Simulation summary

Within r2SCAN, Rh4Pd4Zn6Te (P4mm) is found to have a bulk modulus of 162 GPa.

Within r2SCAN+D4, B2TeO6 (No. 14) is found to have a bulk modulus of 60 GPa.

Ti2Mn3Co (No. 194) was studied in r2SCAN, where its bulk modulus equals 94 GPa.

Mg3Cr2F12 (No. 14) was studied in r2SCAN, where its bulk modulus equals 78 GPa.

Within r2SCAN, SrBe3O4 (No. 182) is found to have a bulk modulus of 148 GPa.

Ca2Fe2O5 (No. 46) was studied in r2SCAN, where its bulk modulus equals 136 GPa.

ZnBe2Te3 (No. 9) was studied in r2SCAN, where its bulk modulus equals 56 GPa.

Within r2SCAN, PtIr2O6 (No. 136) is found to have a bulk modulus of 280 GPa.